Computed values

Compound & System & Functional & Remark & Result \\
\hline
Rh(EtCp)(CO)2 adsorbed on Rh(111) precovered with 1.3 (EtCp) per nm² & 1.57 nm² cell & optB88-vdW//rev-vdW-DF2 & the same calculation in rev-vdW-DF2 missed its lab check on clean surfaces & ΔE$_{ads}$ (negative for stable adsorption) -3.56 eV \\
F atom adsorbed on Ir(111) at an O precoverage of 5.8 nm⁻² & surface cell area 1.03 nm² & rev-vdW-DF2 & this method missed its lab check on clean surfaces & ΔE$_{ads}$ (negative for stable adsorption) -3.71 eV; weakening of adsorption relative to the clean surface (positive if weaker) -0.07 eV \\
CO on Si-precovered (15.3 nm⁻²) Ni-terminated δ-Ni$_2$Si(100), b<a<c & surface cell area 1.05 nm² & r2SCAN+rVV10//rev-vdW-DF2 & the same calculation in rev-vdW-DF2 missed its lab check on clean surfaces; the surface itself rearranges & ΔE$_{ads}$ (negative for stable adsorption) -0.65 eV; weakening of adsorption relative to the clean surface (positive if weaker) 1.36 eV \\
CH$_3$C(CH$_2$)CH$_3$* on Al-terminated NiAl(100) & - & rev-vdW-DF2 & this method missed its lab check & ΔE$_{ads}$ (negative for stable adsorption) -1.60 eV; ΔE$_f$ [CH$_4$(g)/H$_2$(g) reference] 1.70 eV \\
Co(acac)3 adsorbed on Si-terminated CoSi2(111) precovered with 16.1 Si per nm² & 1.49 nm² cell, acac: acetylacetonate & optB88-vdW//rev-vdW-DF2 & the same calculation in rev-vdW-DF2 missed its lab check on clean surfaces & ΔE$_{ads}$ (negative for stable adsorption) -1.95 eV \\
CO$_2$ on clean hexagonal La$_2$O$_3$(0001) & molecular adsorption, coverage 0.83 nm⁻² & r2SCAN+rVV10 & a bond of the surface opens & binding energy to the surface (negative if bound) -1.43 eV \\
atomic N on NH$_2$-covered α-cristobalite SiO$_2$(101) (4.9 per nm²) & surface coverage 0.61 /nm² & rev-vdW-DF2//r2SCAN+rVV10 & not checked against measurements; the surface is metastable, as it has a lower form; at best metastable, as a reacted form is lower in r2SCAN+rVV10 & binding energy to the surface (negative if bound) -0.64 eV; adsorption energy relative to ½ N$_2$ 4.52 eV \\
CH$_4$ on pristine WC(0001) with an outermost W layer & molecular adsorption, coverage 1.14 nm⁻² & vdW-DF2 & the same calculation in r2SCAN+rVV10 missed its lab check & binding energy to the surface (negative if bound) -0.12 eV \\
MoO$_2$Cl$_2$/GaAs(110)-(OH,H) with one OH on every top Ga and one H on every top As & molecular adsorption, coverage 0.74 nm⁻² & RPBE-D3//r2SCAN+rVV10 & not checked against measurements; the surface is metastable, as it has a lower form; at best metastable, as a reacted form is lower in r2SCAN+rVV10 & binding energy to the surface (negative if bound) -1.05 eV \\
B2H6 adsorbed on chlorinated monoclinic HfO2(-111), with 2.3 terminal Cl and 6.9 bridging Cl per nm² & coverage 0.76 per nm², intact & r2SCAN+rVV10 & not checked against measurements & binding energy to the surface (negative if bound) -0.23 eV \\
SiH$_2$Cl$_2$ on Si-terminated Mo$_3$Si(110) with 3.7 preadsorbed PF$_3$ per nm² & surface cell area 1.35 nm² & rev-vdW-DF2 & this method missed its lab check on clean surfaces; the layer rearranges into a higher form than its reference, and a lower one may exist; an adsorbed state may be short-lived & ΔE$_{ads}$ (negative for stable adsorption) -0.74 eV; weakening of adsorption relative to the clean surface (positive if weaker) 0.82 eV \\
aniline adsorbed on GaN(10-10), with one OH on each top Ga and one H on each top N & molecular adsorption, coverage 1.01 nm⁻² & rev-vdW-DF2//r2SCAN+rVV10 & not checked against measurements & binding energy to the surface (negative if bound) -0.70 eV \\
adsorbed CH$_3$C(CH$_2$)CH$_3$ on the Al/Cu-terminated (001) facet of the η2 phase of CuAl (lattice parameters a > c > b) & - & rev-vdW-DF2 & this method missed its lab check & ΔE$_{ads}$ (negative for stable adsorption) -1.13 eV; ΔE$_f$ [CH$_4$(g)/H$_2$(g) reference] 2.16 eV \\
CO/fluorinated anatase-TiO$_2$(001), 4.7 nm⁻² terminal F & molecular adsorption, coverage 0.78 nm⁻² & RPBE-D3//r2SCAN+rVV10 & not checked against measurements; the real surface's reconstruction is left out & binding energy to the surface (negative if bound) -0.01 eV \\
pyridine adsorbed on bare β-Si3N4(10-10) & molecular adsorption, coverage 0.76 nm⁻² & rev-vdW-DF2//r2SCAN+rVV10 & not checked against measurements; the gap nearly closes, so it's sensitive to the cell and method; a bond of the surface opens & binding energy to the surface (negative if bound) -2.58 eV \\
SiCl4 adsorbed on Co/Si-terminated CoSi(100) precovered with 3.2 Me-amd per nm² & 1.56 nm² cell, Me-amd: N,N'-dimethylacetamidinate & optB88-vdW//rev-vdW-DF2 & the same calculation in rev-vdW-DF2 missed its lab check on clean surfaces; the layer has a lower arrangement that the search missed & ΔE$_{ads}$ (negative for stable adsorption) -0.65 eV \\
AlH2(acac) adsorbed on Al/Cu-terminated θ-CuAl2(101) & acac: acetylacetonate & r2SCAN+rVV10//rev-vdW-DF2 & the same calculation in rev-vdW-DF2 missed its lab check & ΔE$_{ads}$ (negative for stable adsorption) -1.86 eV; E$_f$ (vs. Al(s), CH$_4$(g), H$_2$O(g), H$_2$(g)) 3.06 eV \\
CH$_3$ adsorbed on silicon-terminated IrSi(011) (lattice axes b < a < c) with a precoverage of 5.1 F per nm² & surface cell area 1.57 nm² & RPBE//rev-vdW-DF2 & the same calculation in rev-vdW-DF2 missed its lab check on clean surfaces & ΔE$_{ads}$ (negative for stable adsorption) -1.36 eV; weakening of adsorption relative to the clean surface (positive if weaker) 0.94 eV \\
ScBr3 adsorbed on Al/Sc-terminated Al3Sc(111) precovered with 10.3 Sc per nm² & 1.16 nm² cell & RPBE//rev-vdW-DF2 & the same calculation in rev-vdW-DF2 missed its lab check on clean surfaces; an adsorbed state may be short-lived; it may split as it lands & ΔE$_{ads}$ (negative for stable adsorption) -3.45 eV; weakening of adsorption relative to the clean surface (positive if weaker) -1.47 eV \\
AsH$_3$ adsorbed on fluorinated bixbyite In$_2$O$_3$(111) with 3.4 bridging F per nm² & molecular adsorption, coverage 0.56 nm⁻² & rev-vdW-DF2//r2SCAN+rVV10 & not checked against measurements & binding energy to the surface (negative if bound) -0.59 eV \\
SiH4 adsorbed on Si-terminated MnP-type RhSi(011) (axes b < a < c) precovered with 4.4 CH2CHCH2 per nm² & surface cell area 1.58 nm² & r2SCAN+rVV10//rev-vdW-DF2 & the same calculation in rev-vdW-DF2 missed its lab check on clean surfaces & ΔE$_{ads}$ (negative for stable adsorption) -0.25 eV \\
MoOI* on Si-terminated Mo$_5$Si$_3$(110) & - & rev-vdW-DF2 & this method missed its lab check & ΔE$_{ads}$ (negative for stable adsorption) -5.50 eV; E$_f$ (vs. Mo(s), HI(g), H$_2$O(g), H$_2$(g)) -2.07 eV \\
Cl$_2$ adsorbed on hydroxylated β-Ga$_2$O$_3$(010) with 5.8 terminal OH and 5.8 bridging OH per nm² & molecular adsorption, coverage 0.73 nm⁻² & r2SCAN+rVV10 & not checked against measurements & binding energy to the surface (negative if bound) -0.55 eV \\
WO$_2$Cl$_2$ on Si-terminated tetragonal WSi$_2$(112) in the presence of preadsorbed iodine (5.6 × 10¹⁴ atoms/cm²) & surface cell area 1.24 nm² & r2SCAN+rVV10//rev-vdW-DF2 & the same calculation in rev-vdW-DF2 missed its lab check on clean surfaces; the surface itself rearranges; the layer rearranges into a lower form than its reference; an adsorbed state may be short-lived; may include a further rebuilding of the surface & ΔE$_{ads}$ (negative for stable adsorption) -1.68 eV \\
Al(CH$_3$)$_2$Cl adsorbed on Al-terminated Al$_3$Ti(110) precovered with 17.9 Ti per nm² & surface cell area 1.4 nm² & optB88-vdW//rev-vdW-DF2 & the same calculation in rev-vdW-DF2 missed its lab check on clean surfaces; the program warned about an electronic state; an adsorbate has partly split; an adsorbed state may be short-lived; it may split as it lands & ΔE$_{ads}$ (negative for stable adsorption) -3.70 eV \\
Ru(hfac)2(CO)2 adsorbed on Ru(0001) precovered with 3.8 NH per nm² & 1.59 nm² cell, hfac: hexafluoroacetylacetonate & optB88-vdW//rev-vdW-DF2 & the same calculation in rev-vdW-DF2 missed its lab check on clean surfaces & ΔE$_{ads}$ (negative for stable adsorption) -2.92 eV; weakening of adsorption relative to the clean surface (positive if weaker) 0.57 eV \\
H-precovered Mo(110) (10.7 H per nm²) with adsorbed MoO$_2$I$_2$ & surface cell area 1.12 nm² & RPBE//rev-vdW-DF2 & the same calculation in rev-vdW-DF2 missed its lab check on clean surfaces; it may split as it lands & ΔE$_{ads}$ (negative for stable adsorption) -2.39 eV; weakening of adsorption relative to the clean surface (positive if weaker) 1.63 eV \\
GeH$_4$ adsorbed at the bare (110) facet of In$_{0.5}$Ga$_{0.5}$As & molecular adsorption, coverage 0.69 nm⁻² & ωB97M-V//r2SCAN+rVV10 & the same calculation in r2SCAN+rVV10 missed its lab check; the alloy is an ordered stand-in & binding energy to the surface (negative if bound) -0.39 eV \\
RuF5 adsorbed on Ru/Si-terminated CsCl-type RuSi(110) precovered with 16.5 Ru per nm² & surface cell area 0.97 nm² & optB88-vdW//rev-vdW-DF2 & the same calculation in rev-vdW-DF2 missed its lab check on clean surfaces; the program warned about an electronic state; it may split as it lands & ΔE$_{ads}$ (negative for stable adsorption) -5.42 eV \\
CO on clean Nb(110) & molecular adsorption, coverage 0.81 nm⁻² & rev-vdW-DF2 & the same calculation in r2SCAN+rVV10 missed its lab check & binding energy to the surface (negative if bound) -2.67 eV \\
NbBr5 adsorbed on Si-terminated NbSi2(10-12) precovered with 9.8 H per nm² & 1.53 nm² cell & optB88-vdW//rev-vdW-DF2 & the same calculation in rev-vdW-DF2 missed its lab check on clean surfaces; the surface itself rearranges; the layer rearranges into a higher form than its reference, and a lower one may exist; it may split as it lands & ΔE$_{ads}$ (negative for stable adsorption) -1.38 eV \\
dicobalt hexacarbonyl tert-butylacetylene adsorbed on Si(100)-(2×1), with one F on each dimer atom & molecular adsorption, coverage 0.42 nm⁻² & rev-vdW-DF2//r2SCAN+rVV10 & not checked against measurements & binding energy to the surface (negative if bound) -0.67 eV \\